Computed values

r2SCAN meta-GGA predicts that Na2Th2Ir5Si5 [P4/nmm] has a shear modulus of 43 GPa and a Young's modulus of 107 GPa.
r2SCAN meta-GGA predicts that Fe3Mn3Si2 [#160] has a shear modulus of 44 GPa and a Young's modulus of 120 GPa.
r2SCAN meta-GGA predicts that SnMg3Li2P4 [#111] has a shear modulus of 35 GPa and a Young's modulus of 87 GPa.
r2SCAN+U gives V6Hf2Co2TlNa5O24 [#15] a shear modulus of 39 GPa and a Young's modulus of 101 GPa.
DFT (PBEsol) gives Re3W3Nb2N12 [#189] a shear modulus of 154 GPa and a Young's modulus of 385 GPa.
r2SCAN meta-GGA predicts that BaNd2CuO5 [P4/mbm] has a shear modulus of 66 GPa and a Young's modulus of 170 GPa.
r2SCAN+rVV10 gives AcLi6Sb3 [#166] a shear modulus of 30 GPa and a Young's modulus of 72 GPa.
r2SCAN+rVV10 gives Mg4TeSe3 [I-42m] a shear modulus of 16 GPa and a Young's modulus of 43 GPa.
DFT (PBEsol) predicts that NdB6 [Pm-3m] has a shear modulus of 112 GPa and a Young's modulus of 279 GPa.
DFT (PBEsol) gives LaNiRu [Imma] a shear modulus of 36 GPa and a Young's modulus of 98 GPa.
r2SCAN meta-GGA gives Tl2Te [#194] a shear modulus of 8 GPa and a Young's modulus of 21 GPa.
r2SCAN+rVV10 predicts that VAlLi3S4 [#11] has a shear modulus of 25 GPa and a Young's modulus of 66 GPa.
r2SCAN+rVV10 gives KSc4Zr4Nb2C9F2 [R-3m] a shear modulus of 103 GPa and a Young's modulus of 257 GPa.
r2SCAN meta-GGA predicts that LiAsTeO6 [#163] has a shear modulus of 42 GPa and a Young's modulus of 108 GPa.
r2SCAN meta-GGA predicts that rock salt YbO has a shear modulus of 96 GPa and a Young's modulus of 231 GPa.
r2SCAN meta-GGA gives TiV2Tc2 [I4/mmm] a shear modulus of 112 GPa and a Young's modulus of 290 GPa.
r2SCAN meta-GGA predicts that WNb11Ga3MnO36 [#1] has a shear modulus of 55 GPa and a Young's modulus of 139 GPa.
r2SCAN+U gives MoHgO4 [#2] a shear modulus of 28 GPa and a Young's modulus of 74 GPa.
r2SCAN+rVV10 gives Ta4LiSe8 [#12] a shear modulus of 35 GPa and a Young's modulus of 87 GPa.
r2SCAN meta-GGA predicts that TiSi39C40 [#6] has a shear modulus of 192 GPa and a Young's modulus of 448 GPa.
r2SCAN meta-GGA predicts that Mo26Sb [Im-3m] has a shear modulus of 122 GPa and a Young's modulus of 316 GPa.
r2SCAN meta-GGA predicts that IrCo3 [#38] has a shear modulus of 90 GPa and a Young's modulus of 241 GPa.
r2SCAN meta-GGA gives Mg8EuSr7O16 [#6] a shear modulus of 68 GPa and a Young's modulus of 169 GPa.
r2SCAN meta-GGA predicts that Zr9Li2C6O6 [#12] has a shear modulus of 81 GPa and a Young's modulus of 202 GPa.